First-principles data

amorphous Ir45Ta55 with one Ta atom replaced by Pd, averaged over the different sites
functional: r2SCAN
remark: this method missed its lab check; a learned potential made the glass; only 1 site gave a value; sites were chosen for an easy hop of the host's atom
activation energy of the vacancy hop relative to Ta's own (barrier difference less binding): -0.07 eV